First-principles data

Within r2SCAN meta-GGA, L10 CdPd is found to have a theoretical energy gap of 0.00 eV.
Ti₂CrLi₂OF₁₄ (space group #88) was studied in r²SCAN+rVV10, where its theoretical energy gap equals 1.92 eV.
Within HSE06 hybrid DFT, Ca₂Sb (space group #139) is found to have a theoretical energy gap of 0.43 eV.
Within HSE06 hybrid DFT, γ-Ag₃SI is found to have a theoretical energy gap of 1.52 eV. When Ag3SI (β, Pm-3m) is measured, the optical gap is 1.11 eV (298 K, annealed, photoacoustic spectroscopy).
Within HSE06 hybrid DFT, LuOF (space group F-43m) is found to have a theoretical energy gap of 7.28 eV.
Within r²SCANh, Li2ZnI4 (space group I-4) is found to have a theoretical energy gap of 4.49 eV.
TiSnSe3 (space group Pnma) was studied in HSE06 hybrid DFT, where its theoretical energy gap equals 0.61 eV.
SrGe₂Br₆ (space group #146) was studied in rev-vdW-DF2, where its theoretical energy gap equals 2.01 eV.